Calculated properties

RuSi (space group Pm-3m), free-standing 0.96 nm diameter [110] nanowire, 24 atoms per repeat, as Ru12Si12
functional: DFT (r2SCAN)
mean change in bond length on relaxing from the ideal cut: -1.6 %
largest distance between nuclei across the wire: 8.6 Å

OsSi (space group Pm-3m), free-standing 0.79 nm diameter [110] nanowire, 16 atoms per repeat, as Os8Si8
functional: DFT (r2SCAN)
remark: magnetic here, unlike the bulk, perhaps spuriously
mean change in bond length on relaxing from the ideal cut: -2.1 %
largest distance between nuclei across the wire: 6.5 Å

HfN (space group Fm-3m), free-standing 0.8 nm diameter [110] nanowire, 14 atoms per repeat, as Hf7N7
functional: DFT (r2SCAN)
remark: magnetic here, unlike the bulk, perhaps spuriously
mean change in bond length on relaxing from the ideal cut: -2.4 %
largest distance between nuclei across the wire: 7.2 Å